DFT results

Crystal & Symmetry & System & Theory & Formation enthalpy [eV per atom] & experiment \\
\hline
LaCuSnS$_{3}$ & No. 59 & - & GGA-PBEsol & -1.11 & - \\
CoBe$_{5}$ & No. 216 & - & r²SCAN & -0.14 & - \\
LiBi$_{3}$O$_{4}$Cl$_{2}$ & No. 38 & - & r2SCAN+rVV10 & -1.60 & - \\
KY$_{2}$Ti$_{2}$O$_{5}$S$_{2}$ & No. 123 & - & r²SCAN & -3.02 & - \\
V$_{5}$Se$_{4}$ & No. 87 & - & r²SCAN & -0.87 & - \\
RbBiSe$_{2}$ & No. 166 & - & r2SCAN+rVV10 & -0.92 & - \\
UPS & No. 139 & - & r2SCAN+rVV10 & -1.45 & - \\
Gd$_{2}$Ge$_{2}$WSiO$_{12}$ & No. 5 & - & PBE+U & -2.72 & - \\
TiSiO4 & I41/amd & no spin & GGA-PBE & -2.76 & - \\
TiTcO$_{4}$ & No. 14 & - & r2SCAN+U & -2.53 & - \\
NiFeO(PO4) & C2/c & - & PBE+U & -1.98 & - \\
SnF2 & Fm-3m & - & GGA-PBE & -2.19 & SnF2 (C2/c): formation enthalpy = -648.5 kJ/mol, or -2.24 eV/atom (298.15 K) \\
KAg(NO3)2 & R-3 & - & r2SCAN+rVV10 & -0.69 & - \\
LuMn$_{2}$O$_{5}$ & No. 55 & - & r2SCAN+U & -2.65 & - \\
Cs$_{2}$AgCuBr$_{6}$ & No. 139 & - & HSEsol & -1.02 & - \\
Eu9O8Cl2 & R-3m & - & GGA-PBE & -2.68 & - \\